[HSE06] Sc₃Cu₄Si₂ [P6̄2m]: calculated band gap = 0.00 eV